Calculations on AlPSe3 [R3] with HSE06+D3(BJ) yield an electron effective mass of 0.30 m_0.

Calculations on CuAlSeTe [Cc] with r2SCAN yield an electron effective mass of 0.14 m_0.

Calculations on triclinic ordered MgAs₁.₇₅P₀.₂₅ [P1, triclinic] with PBEsol yield an electron effective mass of 0.47 m_0.

Calculations on orthorhombic ZnLi₂GeS₄ [Fmm2, orthorhombic] with PBEsol (remark: doubtful: it relaxed to a cell whose proportions differ from the given one's by over 8%) yield an electron effective mass of 0.32 m_0.

With MN15-L, we obtain for orthorhombic BaO₃ [Aea2, orthorhombic] an electron effective mass of 0.93 m_0.

Calculations on Zr6MoWN12 [Cm] with PBEsol yield an electron effective mass of 0.88 m_0.

With r²SCAN+D3(BJ), we obtain for monoclinic PtSnTiS₄Se₂ [Cm, monoclinic] (remark: doubtful) an electron effective mass of 1.38 m_0.

Calculations on tetragonal Pb₂AcNaS₄ [I4̄m2, tetragonal] with r2SCAN yield an electron effective mass of 0.28 m_0.